Simulation summary

With DFT (r2SCAN), we obtain for the neutral He interstitial in Ta13Mo3 (space group Amm2, No. 38) (32-atom cell) a density of states within about 0.4 eV of the Fermi energy of 0.975 states/eV per atom. With rev-vdW-DF2, we obtain for Pb substituting for In (6-fold site) in Pt2In3 (space group P-3m1) (1 in 18) a density of states within about 0.4 eV of the Fermi energy of 0.283 states/eV per atom. With DFT (r2SCAN), we obtain for CdPbAsSb (space group I2_12_12_1, No. 24) a density of states within about 0.4 eV of the Fermi energy of 0.148 states/eV per atom. With SCAN+rVV10, we obtain for substitutional Au on the Ag site in Ni3AgCu2Sn2 (space group P-4m2, No. 115) (1 in 4) a density of states within about 0.4 eV of the Fermi energy of 0.503 states/eV per atom. Calculations on substitutional Bi on the Sn site (site 3 of 3) in Ru5Sn7 (space group I4mm, No. 107) (4.76% Bi) with DFT (r2SCAN) (remark: doubtful: the average over energy may be far from the value at the Fermi level itself, and can even change the other way) yield a density of states within about 0.4 eV of the Fermi energy of 0.664 states/eV per atom. With SG4, we obtain for NiPtBi3 (space group P2_1/m, No. 11) a density of states within about 0.4 eV of the Fermi energy of 0.525 states/eV per atom. Calculations on substitutional Au on the Cu site (site 2 of 2) in Cu3In (space group I4/mmm, No. 139) (1 in 24) with HSEsol yield a density of states within about 0.4 eV of the Fermi energy of 0.220 states/eV per atom. With DFT (PBEsol), we obtain for fcc silver (remark: doubtful) a density of states within about 0.4 eV of the Fermi energy of 0.280 states/eV per atom. With DFT (PBEsol), we obtain for substitutional Pt on the Co site in IrRhCoCu (space group P3m1, No. 156) (1 in 9) a density of states within about 0.4 eV of the Fermi energy of 1.054 states/eV per atom, a spin polarization near E_F of 0.73 %, a total spin moment m_s of the cell of 23.28 μ_B and a largest local spin magnetic moment μ_spin of 1.901 μ_B. With BEEF-vdW, we obtain for a neutral Pt-on-Ga antisite defect (site 3 of 3) in Y2Pt3CuGa4 (space group P-4m2, No. 115) (30-atom cell) a density of states within about 0.4 eV of the Fermi energy of 0.530 states/eV per atom. With OFR2, we obtain for substitutional Ge on the Al site in Ti3Cu4Al (space group Pmm2, No. 25) (1 in 4) a density of states within about 0.4 eV of the Fermi energy of 0.630 states/eV per atom. Calculations on Ru2Co8In5Ga (space group I4/mmm, No. 139) with DFT (r2SCAN) yield a density of states within about 0.4 eV of the Fermi energy of 0.568 states/eV per atom, a spin polarization near E_F of -17.91 % and a largest local spin magnetic moment μ_spin of 1.749 μ_B. Calculations on S substituting for N in Nb2CN (space group Imm2) (12.5% S) with DFT (PBEsol) yield a density of states within about 0.4 eV of the Fermi energy of 0.476 states/eV per atom. Calculations on Cs4NiO4 (space group C2/m, No. 12) with DFT-LDA yield a density of states within about 0.4 eV of the Fermi energy of 0.653 states/eV per atom, a spin polarization near E_F of -79.98 % and a largest local spin magnetic moment μ_spin of 0.875 μ_B. With r2SCAN+rVV10, we obtain for the neutral Pb vacancy in Zr5Pb3P (space group P6_3/mcm, No. 193) (36-atom cell) a density of states within about 0.4 eV of the Fermi energy of 0.595 states/eV per atom. With DFT (PBEsol), we obtain for a neutral Ru-on-Pt antisite defect (site 2 of 5) in RuPt14Pd (space group P4/mmm, No. 123) (32-atom cell) a density of states within about 0.4 eV of the Fermi energy of 1.473 states/eV per atom. Calculations on Ga substituting for Sn in ScCuSnSe2Te (space group Cmcm) (1 in 6) with DFT (r2SCAN) yield a density of states within about 0.4 eV of the Fermi energy of 0.168 states/eV per atom. Calculations on MgPt6Al (space group P4/mmm) with DFT (r2SCAN) yield a density of states within about 0.4 eV of the Fermi energy of 0.646 states/eV per atom. With hybrid DFT (HSE06), we obtain for the neutral N vacancy (site 2 of 7) in Ga4Al4N7As (space group Cm, No. 8) (32-atom cell) a density of states within about 0.4 eV of the Fermi energy of 0.062 states/eV per atom. With DFT (PBEsol), we obtain for Ti2MnFeRh2Al2 (space group P-4m2, No. 115) a density of states within about 0.4 eV of the Fermi energy of 0.674 states/eV per atom, a spin polarization near E_F of -49.34 % and a largest local spin magnetic moment μ_spin of 0.945 μ_B. With r2SCAN+SOC, we obtain for HfTi2N4 (space group Cmcm, No. 63) a density of states within about 0.4 eV of the Fermi energy of 0.069 states/eV per atom. Calculations on Lu substituting for Sr in Sr2IrNiO6 (space group I4/m) (1 in 8) with DFT (PBEsol) yield a density of states within about 0.4 eV of the Fermi energy of 0.578 states/eV per atom, a spin polarization near E_F of -12.58 %, a total spin moment m_s of the cell of 17.02 μ_B and a largest local spin magnetic moment μ_spin of 1.575 μ_B. Calculations on substitutional Fe on the Cu site in Hf3Co2Cu (space group P4/mmm, No. 123) (1 in 4) with DFT (r2SCAN) yield a density of states within about 0.4 eV of the Fermi energy of 0.555 states/eV per atom, a spin polarization near E_F of 24.92 %, a total spin moment m_s of the cell of 6.805 μ_B and a largest local spin magnetic moment μ_spin of 1.529 μ_B. Calculations on a neutral Sn-on-Au antisite defect in AuSn3 (space group C2, No. 5) (32-atom cell) with DFT (PBEsol) yield a density of states within about 0.4 eV of the Fermi energy of 0.456 states/eV per atom.